Computed values

Compound; Symmetry; Theory; Remark; Formation energy from the elements [eV/atom]
ScC2; P6/mmm; MACE-MPA-0 (machine-learned potential); doubtful: it relaxed to a cell whose proportions differ from the given one's by over 8%; 0.2
RuCo3; C2/m; r²SCAN; doubtful: it includes the strain energy of another functional's geometry; 0.1
Ta3Mo3Si2C4; P3m1; PET-OMat-S (machine-learned potential); -; -0.4
LiZrTa; P63/mmc; GGA-PBE; -; 0.3